Simulation summary

According to PBEsol+DMFT, AgCuPt3Ti in Pm, No. 6 has a calculated band gap of 0.0 eV.

At the HSE06 level, ordered Mg0.5Zn0.5Se in Pm, No. 6 shows a calculated band gap of 2.9 eV.

According to HSE06, the (10-10) surface of Hf2TiAl3 in P63/mmc (13.9 Å film) has a calculated band gap of 0.0 eV.

At the sX-LDA level, the Li4O5U (1 1 0) surface in I4/m, No. 87 (18.9 Å thick film) shows a calculated band gap of 3.7 eV.

According to HSE06, Co3Fe2Ni4Pt3 in P-1, No. 2 has a calculated band gap of 0.0 eV.

According to HISS, TaPd in P4/mmm has a calculated band gap of 0.0 eV.

According to vdW-DF3-opt1, a (100) film of ZrPd2Cu (about 8 Å thick ({110} on the underlying tetragonal axes), with Au for the outermost Cu) has a calculated band gap of 0.0 eV.

According to r2SCAN+D3(BJ), the AgAl2CuSe4 (1 0 0) surface in I-42m, No. 121 (8.4 Å thick film) has a calculated band gap of 1.0 eV.